WHfS₄ (R3m, #160) was studied in vdW-DF (remark: doubtful: it includes the strain energy of another functional's geometry), where its heat of formation equals -1.13 eV per atom. Within r2SCAN, Sr6Cr2Rh3O15 (R32) is found to have a magnetic moment of 0.12 Bohr magnetons per atom. Within r2SCAN, ordered PbZr₀.₅Ti₀.₅O₃ (R3m, #160) (+0.5% biaxial strain parallel to (0001)) is found to have an a-axis length of 5.763 Å, a unit-cell edge length c of 14.20 Å, a volumetric mass density of 7.922 g/cm^3, a ⟨d_NN⟩ of 2.054 Å, a minimum first-shell distance around Ti of 1.891 Å and a largest Ti–ligand distance in the first coordination shell of 2.094 Å. Co₂Ni₂Cu₄Al₇ (P3m1, #156) (-2.4% biaxial strain parallel to (0001)) was studied in PBE, where its magnetic moment equals 0.22 Bohr magnetons per atom. Fe₂CoNi (R3m, #160) was studied in r2SCAN, where its magnetic moment equals 2.02 Bohr magnetons per atom. Pb₆S₃SeTe₂ (C2/m, #12) was studied in r2SCAN, where its a-axis length equals 22.76 Å, its cell parameter along the b axis equals 4.380 Å, its unit-cell edge length c equals 7.564 Å, its volumetric mass density equals 7.807 g/cm^3, its ⟨d_NN⟩ equals 3.035 Å and its angle between the a and c axes of the conventional cell equals 109.2 degrees. A nanosheet of InAsSTe₂ (with the lattice vectors of InSbSTe₂) was studied in PBE, where its calculated direct gap E_g,dir equals 0.572 eV. Within PBEsol, AlW2 (Fmmm) is found to have a transverse acoustic velocity v_T in polycrystalline form of 2.759 km/s and a Debye temperature from elastic constants of 369.2 K. SnPb₃Ge₄ (P4̄3m, #215) was studied in PBE, where its heat of formation equals 0.19 eV per atom. ZrReCo (Amm2) was studied in PBE, where its average volume per atom equals 15.7 Å³ per atom. Within r²SCAN+D3(BJ), W₂TaReS₈ (P6̄m2, #187) is found to have a magnetic moment of 0.06 Bohr magnetons per atom. ordered In₀.₅Ga₀.₅P₀.₅As₀.₅ (R3m, #160) (+0.5% biaxial strain parallel to (0001)) was studied in PET-OMat-S (machine-learned potential) (remark: without LO-TO splitting), where its ω_max(Γ) equals 302 cm^-1.